Q: What does HSE give for tetragonal Mg2CuAlSe4 (space group I-42m) (ε_biax = +3% in the (100) plane, all other strains zero)?
A: The calculated band gap is 2.49 eV.